Within DFT-r2SCAN, a zinc substitutional on silicon (ZnSi) (next to 3 Co, 4 Hf, 1 Nb and 1 Si) in monoclinic HfNbCoSi2 (C2/m) (1 in 12) is found to have a near-Fermi-level density of states (DOS, window half-width ≈ 0.4 eV) of 0.568 states/eV per atom.

MoOI2Cl2 (P1) was studied in revTPSS, where its near-Fermi-level density of states (DOS, window half-width ≈ 0.4 eV) equals 0.347 states/eV per atom.

tetragonal Zr2AuGe2 (P4/mbm) was studied in DFT-r2SCAN, where its near-Fermi-level density of states (DOS, window half-width ≈ 0.4 eV) equals 0.391 states/eV per atom.

A strontium substitutional on barium (SrBa) in tetragonal BaYIn2 (P4/mmm) (1 in 8) was studied in r2SCAN+SOC, where its near-Fermi-level density of states (DOS, window half-width ≈ 0.4 eV) equals 0.602 states/eV per atom.

Within r2SCAN+rVV10, orthorhombic ZrTi2VN4 (F222) is found to have a near-Fermi-level density of states (DOS, window half-width ≈ 0.4 eV) of 0.387 states/eV per atom and a maximum local spin moment of 1.736 μ_B.

Within DFT-HSE06, FePd3Pt (Cm) is found to have a near-Fermi-level density of states (DOS, window half-width ≈ 0.4 eV) of 0.521 states/eV per atom, a spin polarization near EF of -56.70 %, a maximum local spin moment of 3.795 μ_B and a FePt4–FePd4 mixing energy (I4/m endmembers as reference) of -2.655 meV per atom.

Within DFT-PBEsol, the neutral phosphorus vacancy (VP) in tetragonal TaNi4P2 (P4_2/mnm) (28-atom cell) is found to have a near-Fermi-level density of states (DOS, window half-width ≈ 0.4 eV) of 0.754 states/eV per atom.

V substituting for Mn in CrMnAs (P4/nmm) (1 in 8) was studied in DFT-PBEsol, where its near-Fermi-level density of states (DOS, window half-width ≈ 0.4 eV) equals 0.929 states/eV per atom, its spin polarization near EF equals -1.57 %, its total spin moment ms of the cell equals 1.571 μ_B and its maximum local spin moment equals 2.701 μ_B.

The neutral selenium vacancy (VSe) (site 4 of 4) in hexagonal Ta3CrSe8 (P-6m2) (36-atom cell) was studied in rVV10 (remark: not the ground state), where its near-Fermi-level density of states (DOS, window half-width ≈ 0.4 eV) equals 0.598 states/eV per atom, its spin polarization near EF equals 15.15 %, its total spin moment ms of the cell equals 6.179 μ_B and its maximum local spin moment equals 2.301 μ_B.

Within DFT-HSE06, the neutral silver self-interstitial (Ag_i) in cubic Ag9In4 (P-43m) (52-atom cell) (remark: doubtful) is found to have a near-Fermi-level density of states (DOS, window half-width ≈ 0.4 eV) of 0.223 states/eV per atom.

Within DFT-PBEsol, monoclinic Ti3Nb2CN4 (C2/m) is found to have a near-Fermi-level density of states (DOS, window half-width ≈ 0.4 eV) of 0.396 states/eV per atom.

A copper substitutional on silicon (CuSi) (next to 6 Co and 3 Ti) in hexagonal TiCoSi (P-62m) (1 in 9) was studied in DFT-HSE06, where its near-Fermi-level density of states (DOS, window half-width ≈ 0.4 eV) equals 0.381 states/eV per atom.